Simulation summary

Q: What does HSE06 give for the phosphorus-phosphorus pair (P_{Si}–P_{C}) in 4H-SiC (4H polytype, charge +1, spin 1/2, on the hexagonal site of C and the quasi-cubic site of Si, about Cs symmetry, nucleus: C with 4 Si at 1.88 to 1.89 Å, 4.49 Å from the atom with the most spin, mean of 2 alike) (remark: this charge is never the stable one)?
A: The principal ¹³C hyperfine value (smallest in size) is 17.3 MHz, the principal ¹³C hyperfine value (middle in size) is 17.4 MHz, the principal ¹³C hyperfine value (largest in size) is 19.6 MHz and the core-polarization part of the isotropic ¹³C hyperfine coupling is -0.25 MHz.

Task: estimate the rev-vdW-DF2 result for the reaction PtO(cod)* → Pt(cod)* + O* on Pt(111) (cod: 1,5-cyclooctadiene).
Answer: Pt-O distance in the transition state (breaking bond) 2.26 Å, magnitude of the transition state's imaginary frequency (rigid slab) 60 cm-1, net Bader charge on the adsorbate in the transition state -0.06 e and zero-point correction to the forward barrier -0.03 eV

Task: estimate the rev-vdW-DF2 result for Ni(CH3NC(CH3)NCH2) adsorbed on Ni/Si-terminated NiSi(010) (axes b < a < c) (remark: this method missed its lab check).
Answer: formation energy (against Ni(s), CH4(g), NH3(g) and H2(g)) 1.92 eV

Task: estimate the PBEsol result for the band of the Hf-O stretch of OH bonded to Hf (mixed with the bend of OH bonded to Hf; the higher in wavenumber of 2 such; one mode per cell) at the reacting site before the step Hf-O-H* + ZrCl4 → Hf-O-ZrCl3* + HCl (earlier: HfCl4 binds at O-H and loses Cl as HCl, then H2O replaces the grafted group's Cl with OH, releasing HCl (three times)) on SiO₂(101) (α-cristobalite, 4.9 single silanols/nm²) (cell area 1.6 nm²).
Answer: mean length of the stretching bonds 1.993 Å

Task: estimate the ωB97M-V/SMD//B3LYP-D4 result for TS2 for Si–N bond cleavage of Si(NH₂)(OH)₂–NH₂ by HF/H₃PO₄ in water, a cluster model of Si₃N₄ (3 further explicit waters, etchant at 1 mol/L, its parts already together, associative path; at this point: Si-F forms and 2 H transfers).
Answer: Si-N Wiberg bond order (bond to the leaving group) 0.46, intrinsic atomic orbital charge on the central Si 1.85 e, intrinsic atomic orbital charge on the leaving N -0.76 e and Si-F Wiberg bond order (forming bond) 0.14

Q: What does HSE06 on r2SCAN geometries give for an O atom (bonded to 3 Ga; 3.57 Å from the defect) at interstitial H (charge +1; as a hydroxyl; nearest metals Ga at 2.3 Å, Ga at 2.4 Å, Ga at 2.7 Å, Ga at 2.7 Å and Ga at 3.0 Å) in amorphous Ga2O3 (remark: such values missed their lab check; a learned potential made the glass)?
A: The quadrupole coupling C_Q of ¹⁷O is 5.38 MHz.

Task: estimate the r2SCAN-D4//ωB97X-D3(BJ) result for the gas-phase ion-pair formation e⁻ + NbF₅·C5H5N → [NbF₄·C5H5N]⁺ + F⁻ + e⁻ (py: pyridine) (remark: not checked against measurements).
Answer: thermochemical threshold energy at 0 K 8.87 eV

Q: What does r2SCAN+rVV10 give for a niobium-for-indium substitution (Nb_{In}) in zinc-blende InSb (remark: the spin is unsure; a lower state may be missing)?
A: The unpaired electrons (charge +1) is 1 and the local moment on the Nb atom (charge +1, in its PAW sphere) is 0.83 μB.

Q: What does ωB97M-V/SMD//B3LYP-D4 with no outer waters and a literature proton hydration energy give for the aqueous half-reaction [VF5(H2O)] + e⁻ ⇌ [VF5(H2O)]⁻ (remark: this method missed its lab check; the method's mean absolute error on like measurements is 0.49 V)?
A: The standard reduction potential vs SHE is 2.61 V.

Q: What does HSE06-D3(BJ)//r2SCAN+rVV10 give for the reaction N2H4 → NHNH2* + H* (dissociative adsorption) on bare Ge(100)-p(2×2), buckled-dimer reconstruction (1.28 nm² surface cell) (remark: r2SCAN+rVV10 missed its lab check on barriers)?
A: The activation barrier (from the adsorbed state) is 1.39 eV, the transition-state energy (relative to the separated reactants) is 0.02 eV and the reverse barrier is 0.90 eV.

Task: estimate the optB88-vdW//rev-vdW-DF2 result for the reaction Ru(Me-amd)2(CO)2* → Ru(CH3NC(CH3)NCH2)(Me-amd)(CO)2* + H* on Al-terminated RuAl(100) precovered with 2.5 CH3 per nm² (1.61 nm² cell, Me-amd: N,N'-dimethylacetamidinate) (remark: the same calculation in rev-vdW-DF2 missed its lab check on clean surfaces' barriers; the barrier may be far too high, as the path may not begin at the reactant's lowest pose; it binds differently on the clean surface).
Answer: energy of the transition state less that on the clean surface, both relative to the gas -0.68 eV

Task: estimate the HSE06 result for a silver-for-aluminum substitution (Ag_{Al}) in wurtzite AlN (P6₃mc) (charge 0, spin 1, about C1 symmetry, nucleus: N with 3 Al at 1.87 to 1.89 Å and 1 Ag at 2.17 Å, with the most spin).
Answer: net p spin on the atom (in its PAW sphere) 0.318 electrons

Task: estimate the HSE06 result for interstitial H next to interstitial H in α-quartz GeO2 (P3121) (charge +1, spin 1/2, about C1 symmetry, nucleus: H with 1 O at 0.98 Å, part of the defect, 2.47 Å from the atom with the most spin) (remark: this charge is never the stable one).
Answer: isotropic ¹H hyperfine coupling a -2.21 MHz, axial ¹H hyperfine coupling b (A∥ = a + 2b) 3.20 MHz, net spin on the atom (in its Voronoi cell) 0.004 electrons and net s spin on the atom (in its PAW sphere) -0.001 electrons

Q: What does DD-RSH-CAM give for Sn on Si's site in Si2CN4 (Aea2) (remark: this charge state isn't settled)?
A: The distance from the Sn atom to its nearest neighbour, N (charge +1) is 1.95 Å, the displacement of the Sn atom from the lattice site (charge +1) is 0.10 Å, the distance from the Sn atom to its nearest neighbour, N (charge 0) is 1.96 Å, the displacement of the Sn atom from the lattice site (charge 0) is 0.21 Å, the distance from the Sn atom to its nearest neighbour, N (charge -2) is 2.16 Å and the displacement of the Sn atom from the lattice site (charge -2) is 0.72 Å.

Q: What does transition-state theory on r2SCAN+rVV10 give for the reaction B-O + HCl → B-Cl + H-O of one molecule with one B-O bond in borosilicate glass with a 4:15 molar ratio of boron to silicon (model composition Si₃₀B₈O₇₂) (for one 1.36 Å B–O bond chosen for a low-energy transition state, attacked B bonded to 3 O, leaving O bonded to 1 B and 1 Si with a bond angle of 138°) (remark: not checked against measurements; the glass is a bond-switching model; the attacked bond doesn't fully break; no tunnelling or back reaction)?
A: The log10 of the prefactor in s⁻¹ (including the zero-point term, 25 °C) is 12.3, the log10 of the rate constant in s⁻¹ (once the molecule is beside the bond, 400 °C) is 4.7, the log10 of the rate per bond in s⁻¹ (in equilibrium with the gas at 1 bar, 400 °C) is 1.6, the log10 of the prefactor in s⁻¹ (including the zero-point term, 400 °C) is 11.8, the log10 of the rate constant in s⁻¹ (once the molecule is beside the bond, 900 °C) is 7.6 and the log10 of the rate per bond in s⁻¹ (in equilibrium with the gas at 1 bar, 900 °C) is 3.4.

Q: What does HSE06-D3(BJ)//r2SCAN+rVV10 give for the ligand transfer O* + Hacnac → O-H* + acnac* (acnac = 4-iminopent-2-en-2-olate), which hands acnac to a top Mg atom (originally bonded to 5 O) on bare MgO(100) (1.41 nm² cell) (remark: not checked against measurements)?
A: The adsorption energy before reaction (negative if bound) is -1.29 eV and the reaction energy (from the separated reactants to the product, in the surface's lowest form found) is -1.16 eV.

Q: What does PBEsol ΔSCF on HSE06 geometries give for an O atom (bonded to 2 Si at 1.61 to 1.68 Å with an angle of 148°; 3.4 Å from the defect's centre; 0.5 Å into the amorphous SiO2 from the interface) at a Si dangling bond (backed by two Si and one Ge) (charge -1; 0.6 Å into the Si0.75Ge0.25 from the interface) in a stack of nitrided SiO₂ on Si₀.₇₅Ge₀.₂₅(110) pseudomorphically strained to Si (remark: atoms' shifts narrowly missed their lab check; one small model of the interface)?
A: The core-level O 1s binding-energy shift (relative to the same atom without the defect) is -0.46 eV, the initial-state part of the O 1s shift (relative to the same atom without the defect) is -0.46 eV and the final-state (screening) part of the O 1s shift (relative to the same atom without the defect) is 0.00 eV.

Q: What does r2SCAN+rVV10 give for a slab model of the orthorhombic Pca21 ZrO₂ (100) surface (free-standing, 6 cation layers) (Ps ∥ c, 1×2 cell, bare, 1 substitutional Sn on the Zr site per 51 Å² cell, dopants in the subsurface (second) cation layer) (remark: not checked against measurements)?
A: The mean effective coordination number of Sn is 5.7, the mean bond length of Sn is 2.063 Å, the mean Bader charge of Sn is 2.56 e and the mean change in the bond vectors far from the dopants is 0.01 Å.

Task: estimate the ωB97M-V/C-PCM//B3LYP-D4 with no outer waters result for the aqueous equilibrium [Hg(SO4)(H2O)5] + SO4²⁻ ⇌ [Hg(SO4)2(H2O)4]²⁻ + H2O (ligand, in any protonation state: sulfate) (remark: the same calculation in ωB97M-V/SMD missed its lab check).
Answer: log10 of the binding constant at 25 °C 12.7

Q: What does RPBE//r2SCAN+rVV10 give for the etch step (*Si)(*SiH)2Si• + FNO(g) → (*Si)(*SiH)2SiF + NO(g) (the dangling bond taking F from FNO) on Si(110) surface with each topmost Si atom bonded to one H atom (1.25 nm² surface cell) (remark: r2SCAN+rVV10 missed its lab check on barriers; other bonds change too; semilocal DFT tends to lower or remove radicals' barriers)?
A: The transition-state energy (relative to the separated reactants) is -0.46 eV.

Q: What does r2SCAN+rVV10//rev-vdW-DF2 give for CH₃CH₂OH* → CH₃CHOH* + H* on Ru(0001) with 3.1 Me-amd per nm² (1.59 nm² cell, Me-amd: N,N'-dimethylacetamidinate) (remark: the same calculation in rev-vdW-DF2 missed its lab check on clean surfaces' barriers)?
A: The activation barrier from the adsorbed reactant is 1.00 eV, the reverse activation barrier from the separately adsorbed products is 0.77 eV and the energy of the transition state relative to the gas-phase reactant is 0.41 eV.

Q: What does B3LYP-D4/C-PCM give for the aqueous cleavage of the Sn-O bond of Sn(OH)3-OGa(OH)2(H2O) (a cluster model of an oxide of In, Ga, Zn or Sn, such as IGZO or ITO) by oxalic acid (pathway with the entering group first bound to the metal, at 1 M etchant with 3 more explicit waters) (remark: this method missed its lab check; rough, as its top isn't a saddle; the metal has fewer neighbors than in many solids, so may react far more easily than its film; the metal may hold too few waters; ωB97M-V's barriers on metals are below measured ones; forms with a further bridge, which can be much lower, were left out)?
A: The Gibbs energy rise at 25 °C (between the two points that set ωB97M-V's barrier) is 53.9 kJ/mol.

Q: What does rev-vdW-DF2 give for the band of the bend of CH bonded to two C and Ru (the 5th highest in wavenumber of 6 such; 2 modes per cell) at the reacting site after the step RuCp2 → Ru(C5H5)* + C5H5* on adsorbate-free W(110) (cell area 1.1 nm²) (remark: such values missed their lab check in r2SCAN+rVV10; the product may have lower forms)?
A: The harmonic wavenumber (intensity-weighted mean) is 857 cm-1.

Task: estimate the r²SCAN result for an O atom (of a hydroxyl; neighbours Ga at 1.97 Å (which has 5 O), In at 2.13 Å (4 O), In at 2.60 Å (6 O); H at 0.988 Å; 0.99 Å from the defect) at interstitial H (charge +1; as a hydroxyl; nearest metals Ga at 2.5 Å, In at 2.6 Å, In at 2.9 Å, In at 3.0 Å and In at 3.1 Å) in amorphous In-Ga-O with In:Ga = 3:1 (remark: not checked against measurements; a learned potential made the glass; without the cell's charged background, about 0.2 eV higher per unit of positive charge; with the core hole its sign may differ).
Answer: initial-state O 1s binding-energy shift (relative to its element's mean in the defect-free film) 1.31 eV and initial-state O 1s binding-energy shift (relative to the same atom without the defect) 1.62 eV